Crystal & Space group & Functional & Result \\
\hline
AlFeSc₄ & #15 & r2SCAN & 3d-projected local density of states at the Fermi level per eV per scandium atom 0.86; 3d-projected local density of states at the Fermi level per eV per iron atom 0.58; 3p-projected local density of states at the Fermi level per eV per aluminum atom 0.50 \\
Li5VO4F & Cc & r2SCAN+U & E_VBM − E_VBM(opposite spin) 2.63 eV; CBM offset between the two spin channels 0.73 eV \\